Computed values

At the r2SCAN ΔSCF on r2SCAN+rVV10 geometries level, a surface Cu atom (bonded to 8 Cu, and to O of the adsorbate; level with the adsorbate-free surface's top heavy atom; one of 4 alike) beside the adsorbed product of the step H2O → OH* + H* (H2O dissociates at a bond to H) on pristine copper (100) substrate (coverage 0.99 per nm²) (remark: the product may have lower forms) shows a Cu 2p3/2 binding energy (referenced to the Fermi level, calibrated to one measured line) of 932.39 eV, a binding energy offset of the copper 2p3/2 photoemission peak from the substrate's own peak of -0.42 eV, a Cu 2p3/2 BE shift from the substrate line (initial-state part only) of -0.68 eV and a Cu 2p3/2 final-state shift vs. the substrate line of 0.26 eV.